{"formula": "amorphous In-Zn-O with In:Zn = 2:1", "case": "In atom (bonded to 5 O; 2.12 Å from the defect) at an O vacancy holding one H (charge +1; as H on metal; the missing O was bonded to 2 In and 2 Zn; nearest metals Zn at 1.8 Å, Zn at 2.0 Å, In at 2.1 Å, In at 3.0 Å and In at 3.7 Å)", "xc": "LAK on r2SCAN geometries", "remark": "such values missed their lab check, which had only other elements; a learned potential made the glass; includes a lasting rearrangement of the glass", "¹¹⁵In NMR quadrupolar coupling parameter C_Q [MHz]": -203}